Compound	Case	Method	Remark	⁷¹Ga quadrupole coupling C_Q (eQV_zz/h) [MHz]	Asymmetry parameter η of the electric field gradient tensor
amorphous InGaZnO$_4$ quenched at 3 K/ps	Ga atom (bonded to 4 O at 1.85 to 1.89 Å) (the lower in coupling of 2 such), defect-free, quenched sample 5	r2SCAN meta-GGA	such values missed their lab check; a learned potential made the glass	-9.9	0.63